Calculated properties

Within r²SCAN, RbNaZn2As2 (P-3m1, trigonal) is found to have a hole mass (harmonic mean over directions) of 0.141 m_e. Within AM05, Ba2SiS4 (P21/m) (remark: doubtful) is found to have a hole mass (harmonic mean over directions) of 0.791 m_e.